the gas-phase dissociative electron attachment e⁻ + VO(OEt)3 → V(OEt)3 + O⁻ was studied in PBE0-D3(BJ)//ωB97X-D3(BJ) (remark: not checked against measurements), where its thermochemical threshold E_th(0 K) equals 4.54 eV.